Computed values

Formula  Space group  Case  Functional  Remark  Result
MgScSe2  R3m  chlorine incorporated on the selenium sublattice (site 1 of 2), 1/14 substitution  HSE06 hybrid DFT  doubtful: the cells may differ in a second way, such as a distortion that only some of them made, so their differences needn't come from the stated change  average DOS within approximately ±0.4 eV of the Fermi level 0.311 states/eV per atom
As2C2HfTa3  P3m1  tin incorporated on the arsenic sublattice (next to 3 Hf and 3 Ta), 1/8 substitution  TM  doubtful: the cell isn't fully relaxed  average DOS within approximately ±0.4 eV of the Fermi level 0.265 states/eV per atom
InSbSn  P3m1  -  SOGGA11  -  average DOS within approximately ±0.4 eV of the Fermi level 0.412 states/eV per atom
MoS4V  -  freestanding sheet  vdW-DF3-opt2  -  average DOS within approximately ±0.4 eV of the Fermi level 0.548 states/eV per atom
Ni4Si4V3  Immm  germanium incorporated on the silicon sublattice (8-fold site), 1/12 substitution  r2SCAN meta-GGA  -  average DOS within approximately ±0.4 eV of the Fermi level 0.633 states/eV per atom; electron spin polarization in an energy window around EF 17.74 %; max. atomic spin moment ms 1.077 Bohr magnetons
Al8Pt  I4/mmm  neutral helium at an interstitial site, cell size N_atoms = 27  r2SCAN+SOC  -  average DOS within approximately ±0.4 eV of the Fermi level 0.332 states/eV per atom
MoNi2Si3  Pmc21  vanadium incorporated on the molybdenum sublattice, 1/4 substitution  r2SCAN+rVV10  -  average DOS within approximately ±0.4 eV of the Fermi level 0.265 states/eV per atom
Sr3Fe2GaO9  P-3m1  neutral O vacancy (next to 2 Fe), 45-atom cell  DFT (PBEsol)  -  average DOS within approximately ±0.4 eV of the Fermi level 0.270 states/eV per atom; electron spin polarization in an energy window around EF -23.69 %; total magnetic moment per cell 19.94 Bohr magnetons; max. atomic spin moment ms 2.827 Bohr magnetons
C6Ti5Zr  P-3m1  -  MS-B86bl  -  average DOS within approximately ±0.4 eV of the Fermi level 0.147 states/eV per atom
AlCa2Cu4Zn3  P-4m2  neutral copper-on-zinc antisite (5-fold site), cell size N_atoms = 30  DFT (PBEsol)  -  average DOS within approximately ±0.4 eV of the Fermi level 0.437 states/eV per atom
Ge3Bi2Te6  Cm  -  rVV10  -  average DOS within approximately ±0.4 eV of the Fermi level 0.270 states/eV per atom
Al3Ca2Pt  R-3m  magnesium incorporated on the calcium sublattice, dopant: Mg, 12.5%  rev-vdW-DF2  -  average DOS within approximately ±0.4 eV of the Fermi level 0.455 states/eV per atom